DFT results

compound & system & theory & remark & result \\
\hline
Si(100)-(2×1), with one H on each dimer atom & C atom (in C3H9HfO3; bonded to 3 H and O; one of 3 alike) of the adsorbed product of the step Si-H* + Hf(OMe)4 → Si-Hf(OMe)3* + MeOH, coverage 0.85 per nm² & PBEsol ΔSCF on r2SCAN+rVV10 geometries & its lab check passed, but had no case like this; the product may have lower forms & core-level C 1s binding energy (from the vacuum level of the adsorbate-free surface, calibrated to one measured line) 291.52 eV \\
low-cristobalite SiO$_{2}$ (101) facet terminated by single silanols at 4.9/nm² & C atom (in C8H8O2Ru; bonded to H, 2 C and Ru; one of 4 alike) of the adsorbed product of the step Ru(chd)(CO)3 → Ru(chd)(CO)2* + CO (chd = 1,3-cyclohexadiene), 0.61 nm⁻² coverage & r2SCAN ΔSCF on r2SCAN+rVV10 geometries & its lab check passed, but had no case like this; the product may have lower forms & core-level C 1s binding energy (from the vacuum level of the adsorbate-free surface, calibrated to one measured line) 289.81 eV \\
bare (111)-oriented iridium surface & C atom (bonded to 2 C and N, and to Ir of the surface) of intact adsorbed aniline, 0.98 nm⁻² coverage & PBEsol ΔSCF on r2SCAN+rVV10 geometries & its lab check passed, but had no case like this & core-level C 1s binding energy (from the Fermi level, calibrated to one measured line) 285.87 eV \\
clean (110) surface of RuAl & C atom (in C2H7NSi; bonded to 3 H and N; one of 2 alike) of reacted SiH3(NMe2) (split into C2H7NSi (on Al and Ru) and 2 × H (on Ru)), 1.00 nm⁻² coverage & RPBE ΔSCF on r2SCAN+rVV10 geometries & its lab check passed, but had no case like this; other products may be lower & core-level C 1s binding energy (from the Fermi level, calibrated to one measured line) 285.29 eV \\
CoSi$_{2}$(111) (bare, Si-Co-Si termination) & C atom (bonded to O and W, and to Co of the surface) of intact adsorbed W(CO)6, 0.91 nm⁻² coverage & RPBE ΔSCF on r2SCAN+rVV10 geometries & its lab check passed, but had no case like this; partly dissociated, with a bond stretched by over 18%; at best metastable, as a reacted form is lower & core-level C 1s binding energy (from the Fermi level, calibrated to one measured line) 285.20 eV \\
bare Mo(110) & C atom (in C5MoO5; bonded to O and Mo, and to 3 Mo of the surface; one of 3 alike) of the adsorbed product of the step Mo(CO)6 → Mo(CO)5* + CO*, coverage 0.89 per nm² & RPBE ΔSCF on r2SCAN+rVV10 geometries & its lab check passed, but had no case like this; the product may have lower forms & core-level C 1s binding energy (from the Fermi level, calibrated to one measured line) 284.61 eV \\
bare a-InGaZnO$_{4}$ & C atom (bonded to 2 C and 2 Co) of intact adsorbed dicobalt hexacarbonyl tert-butylacetylene, 0.86 nm⁻² coverage & r2SCAN ΔSCF on r2SCAN+rVV10 geometries & its lab check passed, but had no case like this; one small patch, and a learned potential made the glass & core-level C 1s binding energy (from the vacuum level of the adsorbate-free surface, calibrated to one measured line) 290.25 eV \\
bare (111)-oriented copper surface & C atom (bonded to 2 H, and to 3 Cu of the surface) of intact adsorbed CH2, 1.14 nm⁻² coverage & r2SCAN ΔSCF on r2SCAN+rVV10 geometries & - & core-level C 1s binding energy (from the Fermi level, calibrated to one measured line) 282.57 eV \\
clean (100) surface of TiN & C atom (in C4F6; bonded to 2 F and 2 C; one of 2 alike) of reacted octafluorocyclobutane (split into C4F6 (on Ti) and 2 × F (on Ti)), 0.86 nm⁻² coverage & RPBE ΔSCF on r2SCAN+rVV10 geometries & its lab check passed, but had no case like this; other products may be lower & core-level C 1s binding energy (from the Fermi level, calibrated to one measured line) 290.83 eV \\
gaseous tetrakis(dimethylamino)silane (Si(NMe2)4) & C atom (bonded to 3 H and N; one of 8 alike), one molecule in free space & PBEsol ΔSCF on r2SCAN+rVV10 geometries & - & core-level C 1s binding energy (from the vacuum level, calibrated to one measured line) 290.97 eV; core-level C 1s binding-energy shift (relative to C bonded to 4 H in gaseous CH4) 0.13 eV \\
gaseous N-methylmethanimine (MeNCH2) & C atom (bonded to 3 H and N), isolated molecule & r2SCAN ΔSCF on r2SCAN+rVV10 geometries & - & core-level C 1s binding energy (from the vacuum level, calibrated to one measured line) 291.60 eV; core-level C 1s binding-energy shift (relative to C bonded to 4 H in gaseous CH4) 0.76 eV; initial-state part of the C 1s shift (relative to C bonded to 4 H in gaseous CH4) 1.18 eV; final-state (screening) part of the C 1s shift (relative to C bonded to 4 H in gaseous CH4) -0.42 eV \\
bare (0001)-oriented ruthenium surface & C atom (bonded to 3 C and Ru; one of 2 alike) of intact adsorbed Ru(EtCp)2, 0.99 nm⁻² coverage & r2SCAN ΔSCF on r2SCAN+rVV10 geometries & its lab check passed, but had no case like this; at best metastable, as a reacted form is lower; the hole is probably overscreened in this small cell; a charge-transfer final state, so the main line may lie higher & core-level C 1s binding energy (from the Fermi level, calibrated to one measured line) 285.36 eV \\
bare C54-TiSi2(001) & C atom (bonded to H, O and 2 C) of intact adsorbed AlMe2(OiPr), coverage 0.64 per nm² & PBEsol ΔSCF on r2SCAN+rVV10 geometries & its lab check passed, but had no case like this; the thin slab distorts; the surface is metastable, as it has a lower form; a bond of the surface opens & core-level C 1s binding energy (from the Fermi level, calibrated to one measured line) 286.91 eV \\
hydroxyl-covered anatase TiO$_{2}$(001) with a terminal OH density of 4.7 × 10¹⁴ cm⁻² & C atom (in C2H5Zn; bonded to 3 H and C) of the adsorbed product of the step O-H* + ZnEt2 → O-ZnEt* + C2H6, 0.78 nm⁻² coverage & HSE06 ΔSCF on r2SCAN+rVV10 geometries & its lab check passed, but had no case like this; the real surface's full reconstruction is left out; the product may have lower forms & core-level C 1s binding energy (from the vacuum level of the adsorbate-free surface, calibrated to one measured line) 289.60 eV \\
clean (10-10) surface of GaN & C atom (in CH3; bonded to 3 H, and to Ga of the surface) of reacted SiMe3Cl (split into C2H6ClSi (on Ga and N) and CH3 (on Ga)), 1.01 nm⁻² coverage & r2SCAN ΔSCF on r2SCAN+rVV10 geometries & its lab check passed, but had no case like this; other products may be lower & core-level C 1s binding energy (from the vacuum level of the adsorbate-free surface, calibrated to one measured line) 288.47 eV \\
gaseous (1,3-cyclohexadiene)(methylcyclopentadienyl)iridium (Ir(MeCp)(chd)) & C atom (bonded to H, 2 C and Ir; C-C 1.42 to 1.43 Å, C-Ir 2.27 Å; one of 2 alike), one molecule in free space & r2SCAN ΔSCF on r2SCAN+rVV10 geometries & its lab check passed, but lacked some of these elements & core-level C 1s binding energy (from the vacuum level, calibrated to one measured line) 290.07 eV; core-level C 1s binding-energy shift (relative to C bonded to 4 H in gaseous CH4) -0.77 eV; initial-state part of the C 1s shift (relative to C bonded to 4 H in gaseous CH4) 1.07 eV; final-state (screening) part of the C 1s shift (relative to C bonded to 4 H in gaseous CH4) -1.84 eV \\
hydroxylated monoclinic HfO2(-111), with 2.3 terminal OH and 2.3 bridging OH per nm² & C atom (in C8H8O2Ru; bonded to O and Ru; one of 2 alike) of the adsorbed product of the step Ru(chd)(CO)3 → Ru(chd)(CO)2* + CO (chd = 1,3-cyclohexadiene), coverage 0.76 per nm² & HSE06 ΔSCF on r2SCAN+rVV10 geometries & its lab check passed, but had no case like this; the product may have lower forms & core-level C 1s binding energy (from the vacuum level of the adsorbate-free surface, calibrated to one measured line) 292.41 eV \\
bare NiAl(110) & C atom (in CH3; bonded to 3 H, and to Al and 2 Ni of the surface) of reacted InMe3 (split into C2H6In (on Al and Ni) and CH3 (on Al and Ni)), coverage 1.08 per nm² & PBEsol ΔSCF on r2SCAN+rVV10 geometries & its lab check passed, but had no case like this; other products may be lower & core-level C 1s binding energy (from the Fermi level, calibrated to one measured line) 284.16 eV \\
gaseous trifluoromethane (CHF3) & C atom (bonded to H and 3 F), one molecule in free space & r2SCAN ΔSCF on r2SCAN+rVV10 geometries & - & core-level C 1s binding energy (from the vacuum level, calibrated to one measured line) 299.07 eV; core-level C 1s binding-energy shift (relative to C bonded to 4 H in gaseous CH4) 8.23 eV; initial-state part of the C 1s shift (relative to C bonded to 4 H in gaseous CH4) 7.63 eV; final-state (screening) part of the C 1s shift (relative to C bonded to 4 H in gaseous CH4) 0.60 eV \\
bare Al(111) & C atom (in C2H6In; bonded to 3 H and In; one of 2 alike) of reacted InMe3 (split into C2H6In (on Al) and CH3 (on Al)), coverage 0.91 per nm² & r2SCAN ΔSCF on r2SCAN+rVV10 geometries & its lab check passed, but had no case like this; other products may be lower & core-level C 1s binding energy (from the Fermi level, calibrated to one measured line) 283.33 eV \\
clean Ge(100)-p(2×2) surface with asymmetric dimers & C atom (in C5MoO5; bonded to O and Mo; one of 5 alike) of reacted Mo(CO)6 (split into C5MoO5 (on Ge) and CO (on Ge)), 0.78 nm⁻² coverage & HSE06 ΔSCF on r2SCAN+rVV10 geometries & its lab check passed, but had no case like this; other products may be lower; less sure, as electrons probably drifted into a level that the hole pulls down & core-level C 1s binding energy (from the vacuum level of the adsorbate-free surface, calibrated to one measured line) 291.70 eV \\
bare β-Si3N4(0001) & C atom (bonded to 2 C and O, and to N of the surface) of intact adsorbed acetylacetone (enol), coverage 0.67 per nm² & HSE06 ΔSCF on r2SCAN+rVV10 geometries & its lab check passed, but had no case like this; the surface is metastable, as it has a lower form; at best metastable, as a reacted form is lower & core-level C 1s binding energy (from the vacuum level of the adsorbate-free surface, calibrated to one measured line) 293.94 eV \\
bare a-Al$_{2}$O$_{3}$ & C atom (in C2H6Al; bonded to 3 H and Al, and to Al of the surface) of reacted AlMe2Cl (split into C2H6Al (on Al and O) and Cl (on Al)), 0.90 nm⁻² coverage & r2SCAN ΔSCF on r2SCAN+rVV10 geometries & its lab check passed, but had no case like this; one small patch, and a learned potential made the glass; other products may be lower & core-level C 1s binding energy (from the vacuum level of the adsorbate-free surface, calibrated to one measured line) 290.55 eV \\
gaseous N,N'-dimethyl-2,4-pentanediimine (enamine) (Hnacnac) & C atom (bonded to N and 2 C; C-N 1.30 Å, C-C 1.43 to 1.51 Å), one molecule in free space & PBEsol ΔSCF on r2SCAN+rVV10 geometries & - & core-level C 1s binding energy (from the vacuum level, calibrated to one measured line) 290.76 eV; core-level C 1s binding-energy shift (relative to C bonded to 4 H in gaseous CH4) -0.08 eV \\